When Bi on In's site in bixbyite In2O3 (space group Ia-3) (C2-symmetric In site, charge +2, no free-carrier scattering, 1e20 defects/cm³, 300 K, relaxation-time approximation) is calculated with r2SCAN + T-matrix and Boltzmann transport (remark: this method missed its lab check on dopants that give free carriers; the defect's scattering is probably a little low), the frequency below which phonons contribute 50% of κ_L is 1.5 THz and the phonon mean free path at 50% cumulative thermal conductivity is 130 nm.